{"compound": "PH* dissociation to H* and P* on the Ru(0001) surface", "method": "rev-vdW-DF2", "breaking P-H bond distance at the TS [Å]": 1.91, "transition-state imaginary-mode wavenumber with immobile slab atoms, sign dropped [1/cm]": 412, "transition-state net Bader charge of the adsorbate [e]": -0.16, "ΔE_ZPE‡ for the forward reaction [eV]": -0.08}
{"compound": "adsorbed CH3C(C)NC on Co/Si-terminated CoSi(100)", "method": "rev-vdW-DF2", "remark": "this method missed its lab check", "formation energy relative to CH4(g), NH3(g) and H2(g) [eV]": 5.52}
{"compound": "vacuum-separated Hf0.5Zr0.5O2 (101) slab containing 6 cation planes and constructed from the tetragonal structure (space group P42/nmc)", "system": "indexed on a 3.6 × 3.6 × 5.2 Å cell, Hf and Zr in alternate planes, bare, doped with 1 Ti for Hf per 45 Å² cell, dopants in the outermost cation layer", "method": "r2SCAN+rVV10", "remark": "not checked against measurements; the doped film is only metastable", "effective coordination number averaged over Ti sites": 4.8, "mean distance from Ti to its bonded neighbours [Å]": 1.917, "mean Bader charge q_B of titanium [e]": 2.30, "average bond vector change in regions remote from the dopants [Å]": 0.02}
{"compound": "one Ag atom on free-standing monolayer 1T-HfS2 with two S vacancies, one in each face and as close as they can be", "system": "where it lands, in a periodic sheet of 46 atoms", "method": "r2SCAN+rVV10", "HOMO energy relative to the vacuum level on the atom's side [eV]": -4.91, "lowest unoccupied eigenvalue aligned to the electrostatic vacuum potential on the atom's side [eV]": -4.80}